formula	space group	method	formation energy [eV per atom]
Ba2HfO4	I4/mmm	HSE06	-3.2
LuB3O6	R3	GGA-PBE	-2.6